orthorhombic silver sulfate, -3% (100) biaxial strain by r²SCAN → energy relative to the unstrained cell 5.842 meV/atom, mean in-plane stress, positive in tension -2.005 GPa
monoclinic silica (space group Cc), +1% uniaxial deformation along [010] by GGA-PBE → longest distance from O to its first shell of neighbours 1.627 Å, mean transverse strain 0.015 %
rhombohedral CoFe (space group R-3m), -1.5% uniaxial deformation along [0001] by GGA-PBEsol → mean transverse strain 0.558 %
monoclinic Ru$_{2}$PtNiGe$_{4}$ (space group Pm) by r²SCAN → calculated band gap 0.00 eV
orthorhombic ordered ZnS$_{0.8}$Se$_{0.2}$ (space group Imm2) by GGA-PBEsol → formation energy -0.78 eV per atom
rhombohedral Sb$_{16}$Te$_{3}$ (space group R-3m), +2% (0001) biaxial strain by PBE+D3(BJ) → density of states within about 0.4 eV of the Fermi level 0.228 states/eV per atom, energy relative to the unstrained cell 6.514 meV/atom, mean in-plane stress, positive in tension 1.711 GPa
Na3As-type sodium antimonide by HSE06@PBE → calculated band gap 1.01 eV [lab value: band gap = 1.1 eV (hexagonal, n-type photocathode)]
SnTiS$_{2}$Se$_{2}$, nanosheet by rSCAN (remark: doubtful) → work function 6.23 eV